Calculated properties

According to r²SCAN-D4/SMD//B3LYP-D4, the breaking of the Hf-O bond in a cluster model of HfO2, Hf(OH)3-OHf(OH)3, on reaction with F⁻ in the aqueous phase (2 further explicit waters, etchant at 1 mol/L, a path on which the metal first binds the new group) (remark: this method missed its lab check; includes the metal's uptake of water; the metal may hold too few waters; forms with a further bridge, which can be much lower, were left out) has a Gibbs energy of the reactant complex relative to the separated reactants (25 °C) of -51.0 kJ/mol, a Gibbs energy of the first transition state relative to the separated reactants (Hf-F forms, 25 °C) of -33.3 kJ/mol, a Gibbs energy of the first intermediate relative to the separated reactants (with the bond whole and a new group other than water on the metal, 25 °C) of -106.4 kJ/mol, a Gibbs energy of the second transition state relative to the separated reactants (H transfer, 25 °C) of -60.5 kJ/mol, a Gibbs energy of the second intermediate relative to the separated reactants (with the bond whole and a new group other than water on the metal, 25 °C) of -106.9 kJ/mol and a Gibbs energy of the third transition state relative to the separated reactants (Hf-O breaks and H transfer, 25 °C) of -58.1 kJ/mol.
At the PBE0-D3(BJ)/SMD//B3LYP-D4 level, the aqueous-phase hydrolysis of the Al-N linkage by water in the Al(OH)2(H2O)-NH2 cluster representing AlN (3 further explicit waters, in pure water, hydrolysis) (remark: this method missed its lab check; includes the metal's uptake of water; the metal may hold too few waters) shows a Gibbs energy of the reactant complex relative to the separated reactants (25 °C) of 7.5 kJ/mol, a Gibbs energy of the transition state relative to the separated reactants (Al-N breaks, 25 °C) of 31.9 kJ/mol and a Gibbs energy of the product complex relative to the separated reactants (25 °C) of -14.2 kJ/mol.
According to ωB97M-V/C-PCM//B3LYP-D4, OH⁻-mediated Si–O bond scission in aqueous SiF3-OTi(OH)3 (a molecular model of titanium silicate) (3 further explicit waters, etchant at 1 mol/L, associative path) (remark: this method missed its lab check; includes the metal's uptake of water; the metal may hold too few waters; forms with a further bridge, which can be much lower, were left out) has a Gibbs energy of the reactant complex relative to the separated reactants (25 °C) of -51.9 kJ/mol, a Gibbs energy of the first transition state relative to the separated reactants (Si-O forms and H transfer, 25 °C) of -31.5 kJ/mol, a Gibbs energy of the first intermediate relative to the separated reactants (adduct, 25 °C) of -71.6 kJ/mol, a Gibbs energy of the second transition state relative to the separated reactants (Si-O forms, 25 °C) of -48.4 kJ/mol, a Gibbs energy of the second intermediate relative to the separated reactants (adduct, 25 °C) of -48.6 kJ/mol and a Gibbs energy of the third intermediate relative to the separated reactants (adduct, 25 °C) of -50.7 kJ/mol.
At the ωB97M-V/C-PCM//B3LYP-D4 level, the aqueous cleavage of the Ge-O bond of Ge(GeH3)(OH)2-OGeH3 (a cluster model of germanium's native oxide) by HCl (3 further explicit waters, etchant at 1 mol/L, its parts already together, associative path) (remark: this method missed its lab check) shows a Gibbs energy of the reactant complex relative to the separated reactants (25 °C) of 8.7 kJ/mol, a Gibbs energy of the first transition state relative to the separated reactants (Ge-Cl forms and H transfer, 25 °C) of 13.6 kJ/mol, a Gibbs energy of the intermediate relative to the separated reactants (adduct, 25 °C) of 0.4 kJ/mol, a Gibbs energy of the second transition state relative to the separated reactants (Ge-O breaks, 25 °C) of 10.7 kJ/mol and a Gibbs energy of the product complex relative to the separated reactants (25 °C) of 5.7 kJ/mol.
At the r²SCAN-D4/SMD//B3LYP-D4 level, the GeF3-NHGe(OH)3 + HF/H3O⁺ reaction (aq, Ge–N cleavage, cluster model of oxidized Ge nitride surface) (3 further explicit waters, etchant at 1 mol/L, its parts already together, associative path) (remark: this method missed its lab check) shows a Gibbs energy of the reactant complex relative to the separated reactants (25 °C) of 29.7 kJ/mol, a Gibbs energy of the first intermediate relative to the separated reactants (adduct, 25 °C) of -4.3 kJ/mol, a Gibbs energy of the second transition state relative to the separated reactants (3 H transfers, 25 °C) of -0.2 kJ/mol, a Gibbs energy of the second intermediate relative to the separated reactants (adduct, 25 °C) of -27.4 kJ/mol, a Gibbs energy of the third transition state relative to the separated reactants (Ge-F forms and 2 H transfers, 25 °C) of -15.5 kJ/mol and a Gibbs energy of the third intermediate relative to the separated reactants (adduct, 25 °C) of -69.8 kJ/mol.
At the ωB97M-V/SMD//B3LYP-D4 level, the aqueous cleavage of the Ti-N bond of Ti(OH)3-NHTi(OH)3 (a cluster model of the oxidised surface of a nitride of Ti) by oxalic acid (3 further explicit waters, etchant at 1 mol/L, a path on which the metal first binds the new group) (remark: this method missed its lab check; includes the metal's uptake of water; the metal may hold too few waters; forms with a further bridge, which can be much lower, were left out) shows a Gibbs energy of the reactant complex relative to the separated reactants (25 °C) of -58.0 kJ/mol, a Gibbs energy of the first transition state relative to the separated reactants (Ti-O forms, 25 °C) of -39.8 kJ/mol, a Gibbs energy of the first intermediate relative to the separated reactants (with the bond whole and a new group other than water on the metal, 25 °C) of -66.6 kJ/mol, a Gibbs energy of the second transition state relative to the separated reactants (Ti-O forms, 25 °C) of -33.0 kJ/mol and a Gibbs energy of the third transition state relative to the separated reactants (Ti-N breaks, 25 °C) of -68.1 kJ/mol.
At the ωB97M-V/SMD//B3LYP-D4 level, the splitting of the germanium–oxygen bond of Ge(OH)3-OSiH3, a cluster mimicking the oxide formed from SiGe, by a water molecule in aqueous solution (6 further explicit waters, in pure water, associative path) (remark: this method missed its lab check) shows a Gibbs energy of the reactant complex relative to the separated reactants (25 °C) of 13.9 kJ/mol, a Gibbs energy of the first intermediate relative to the separated reactants (adduct, 25 °C) of 23.8 kJ/mol, a Gibbs energy of the second intermediate relative to the separated reactants (adduct, 25 °C) of 39.5 kJ/mol, a Gibbs energy of the third transition state relative to the separated reactants (H transfer, 25 °C) of 44.0 kJ/mol, a Gibbs energy of the third intermediate relative to the separated reactants (adduct, 25 °C) of 40.3 kJ/mol and a Gibbs energy of the fourth transition state relative to the separated reactants (Ge-O breaks, 25 °C) of 40.9 kJ/mol.
According to DLPNO-CCSD(T)/CBS//B3LYP-D4 plus ωB97M-V/SMD solvation, the aqueous cleavage of the Si-N bond of SiF3-N(SiH3)2 (a cluster model of silicon nitride) by HF (no further explicit waters, etchant at 1 mol/L, associative path) (remark: this method missed its lab check) has a Gibbs energy of the reactant complex relative to the separated reactants (25 °C) of 24.2 kJ/mol, a Gibbs energy of the first transition state relative to the separated reactants (Si-F forms and H transfer, 25 °C) of 107.8 kJ/mol, a Gibbs energy of the intermediate relative to the separated reactants (adduct, 25 °C) of -16.8 kJ/mol, a Gibbs energy of the second transition state relative to the separated reactants (Si-N breaks, 25 °C) of -12.9 kJ/mol and a Gibbs energy of the product complex relative to the separated reactants (25 °C) of -18.3 kJ/mol.